When Co3Rh2Pd4 in I4/mmm, #139 is calculated with r²SCAN, the density is 10.99 g/cm³, the energy above competing phases is 19 meV/atom, the cohesive energy is 4.61 eV/atom and the states at Fermi level is 0.75 per eV per atom. When Ag3Si3AsH3I3 in P-1, #2 is calculated with r²SCAN, the density is 4.28 g/cm³ and the cohesive energy is 2.91 eV/atom.